Calculated properties

## third intermediate in the aqueous cleavage of the Si-O bond of Si(OH)2F-OSi(OH)3 (a cluster model of SiO2) by water (helped by H2SO4), 3 further explicit waters, etchant at 1 mol/L, its parts already together, associative path; at this point: adduct
ωB97M-V/SMD//B3LYP-D4 results
WBI(Si–O_leaving): 0.35
IAO charge on the central Si atom: 1.95 e
IAO charge on the leaving O: -0.84 e